DFT results

LDA on r2SCAN+rVV10 geometries predicts that a freestanding (001)-oriented ZrO2 thin film 6 cation layers thick, cut from the ferroelectric orthorhombic Pca2_1 phase (c-axis polarization, 1×2 cell (53 Å²) containing 1 O vacancy and 1 Be in place of Zr, the dopants in the outermost cation plane on the P− side, with 2 OH⁻ adsorbed on P+ and 2 H⁺ on P−) (remark: not checked against measurements) has a solution energy per Be from wurtzite-type (B4) BeO, precipitating monoclinic ZrO2 of 0.286 eV per Be.